hydroxylated low-cristobalite SiO2(101) with 4.9 non-geminal silanols per nm², etch step (*CH2)2(*O)SiF + HF(g) + NH3(g) → (*CH2)(*O)SiF2 + *CH3 + NH3(g) (HF breaking the Si-C back bond, with NH3 as the proton's relay; CH2 in place of two of the site's O neighbours), 1.63 nm² cell by HSE06-D3(BJ)//r2SCAN+rVV10 (remark: r2SCAN+rVV10 missed its lab check on barriers; a higher saddle may lie on the way; the saddle covers only a later part of the step; the saddle covers only part of the step) -> barrier for the reverse step, starting from the adsorbed products 1.61 eV